DFT results

Within r2SCAN, the (100) surface of MgB2C2 in Pmc21 is found to have a specific surface energy of 1.45 J m-2. The (111) surface of Sr2SnO4 in Pbam was studied in r2SCAN, where its specific surface energy equals 0.80 J m-2. Within r²SCAN+rVV10, Ag1 F7 Ti1 in P2/c is found to have a magnetic moment of 0.00 μB/atom. Mn4 O24 P6 Sr1 in P2_1 was studied in r²SCAN+U, where its volume per atom equals 12.4 Å^3/atom. Within r2SCAN, N11 Ta4 Zr4 in P-1 is found to have a magnetic moment of 0.00 μB/atom. Within r2SCAN, the Co1 Pt2(102) surface in I4/mmm is found to have a specific surface energy of 1.97 J m-2. Within HSE06, Ga6 O14 Sr5 in P2_1/c is found to have a calculated band-gap energy of 4.76 eV. Within r2SCAN, O8 Te3 Zr1 in Ia-3 is found to have an energy gain upon hole self-trapping of 0.86 eV and a self-trapped hole level depth of 2.15 eV. La1 Nb1 O4 in I4_1/amd was studied in r²SCAN+rVV10, where its volumetric mass density equals 5.00 g/cm3, its formation energy ΔE_cp relative to the most competing phases equals 101 meV atom⁻¹ and its atomisation energy per atom equals 7.10 eV atom⁻¹. In the lab, La1 Nb1 O4 (monoclinic, C2/c) shows a density of 5.906 g/cm³ (powder, X-ray density, XRD unit cell). Within the study of a defect (r²SCAN+rVV10, against HSE06's band edges), a hydrogen interstitial defect in B3 Ge1 Na1 in Amm2 is found to have a defect formation energy E_f (E_F at midgap, most favorable chemical potentials) of 1.95 eV. N8 Sb3 Sc9 in P-3m1 was studied in PBEsol, where its volumetric mass density equals 5.28 g/cm3, its formation energy ΔE_cp relative to the most competing phases equals 37 meV atom⁻¹ and its N(E_F) equals 0.14 per eV per atom. Within r2SCAN, the Au4 In1 Pd5(131) surface in Cmmm is found to have a specific surface energy of 1.30 J m-2. CdGa4S7 in C2 was studied in r2SCAN, where its magnetic moment equals 0.00 μB/atom. Within r²SCAN+rVV10, the Ir1 S1(210) surface in P4_2/mmc (remark: perhaps lowered by a distortion) is found to have a specific surface energy of 0.80 J m-2. Ag2 Ba2 Te3 in R-3m was studied in r2SCAN, where its volumetric mass density equals 5.93 g/cm3, its formation energy ΔE_cp relative to the most competing phases equals 23 meV atom⁻¹ and its atomisation energy per atom equals 3.62 eV atom⁻¹. Br1 N3 Sc4 in P3m1 was studied in r2SCAN, where its formation energy per atom equals -1.88 eV atom⁻¹.